First-principles data

second transition state in the aqueous oxidation of the Si-Si bond of Si(OH)3-SiH2BH3⁻ (a cluster model of boron-doped silicon) by H2O2, 3 further explicit waters, etchant at 1 mol/L, multistep oxidation; at this point: Si-O forms, Si-Si breaks, O-O breaks and 2 H transfers by B3LYP-D4/C-PCM -> Si–Si distance to the leaving group 2.430 angstrom, magnitude of the imaginary wavenumber 445 cm^-1
third transition state in the aqueous cleavage of the Si-Si bond of Si(OH)-Si under the dimer of a nine-atom cage cut from Si(100) and capped with H (a cluster model of silicon) by OH⁻, 3 further explicit waters, etchant at 1 mol/L, associative path; at this point: H transfer by B3LYP-D4/C-PCM -> Si–Si distance to the leaving group 3.942 angstrom, magnitude of the imaginary wavenumber 1006 cm^-1